r²SCAN + T-matrix and Boltzmann transport predicts that Sb on Te's site in ZnTe (F-43m) (charge -1, no free-carrier scattering, 1e20 defects/cm³) (remark: this method missed its lab check on dopants that give free carriers; the change in the bonds probably reaches beyond the atoms calculated) has a mean phonon-defect scattering rate from the mass change alone (0.5 THz) of 0.00019 ns⁻¹, a mean phonon-defect scattering rate from the mass change alone (1 THz) of 0.0046 ns⁻¹, a mean phonon-defect scattering rate from the mass change alone (1.5 THz) of 0.053 ns⁻¹ and a mean phonon-defect scattering rate from the mass change alone (2 THz) of 0.074 ns⁻¹.
r²SCAN + T-matrix and Boltzmann transport gives a Pt atom occupying a Si lattice site (Pt_Si) in 3C-silicon carbide (q = +1, 1 unpaired spin, defect density 1e20 cm⁻³, without phonon-carrier scattering) (remark: this method missed its lab check on dopants that give free carriers; leaves out scattering by the defect's spin or reorientation; rough, as its electronic state depends on the k-points; sensitive to a small gap between the defect's levels) a mean phonon-defect scattering rate from the mass change alone (2 THz) of 3.8 ns⁻¹, a mean phonon-defect scattering rate from the mass change alone (3 THz) of 51 ns⁻¹, a mean phonon-defect scattering rate from the mass change alone (4 THz) of 770 ns⁻¹, a mean phonon-defect scattering rate from the mass change alone (6 THz) of 130 ns⁻¹, a mean phonon-defect scattering rate from the mass change alone (8 THz) of 64 ns⁻¹ and a mean phonon-defect scattering rate from the mass change alone (12 THz) of 63 ns⁻¹.